Calculated properties

3C-CSi, chromium substituting for silicon (CrSi), in its lowest form at each charge
functional: r²SCAN
remark: not checked against measurements
lowest eigenvalue of the elastic dipole tensor in charge state +1, with the Fermi level at the VBM (positive for lattice expansion): 1.5 eV
intermediate principal value of the force dipole tensor (elastic dipole, positive for dilation of the crystal) in the +1 charge state, E_F at the valence band top: 1.5 eV
largest principal elastic dipole component, q = +1, Fermi level referenced to and set at the VBM (positive sign for lattice dilation): 2.6 eV

polar orthorhombic HfO₂ in Pca2₁, orthorhombic, carbon–silicon complex (CO–SiHf), in its lowest form at each charge
functional: DD-r²SCAN
remark: not checked against measurements
lowest eigenvalue of the elastic dipole tensor in charge state +2, with the Fermi level at the VBM (positive for lattice expansion): -15.6 eV
intermediate principal value of the force dipole tensor (elastic dipole, positive for dilation of the crystal) in the +2 charge state, E_F at the valence band top: -5.6 eV
largest principal elastic dipole component, q = +2, Fermi level referenced to and set at the VBM (positive sign for lattice dilation): 17.4 eV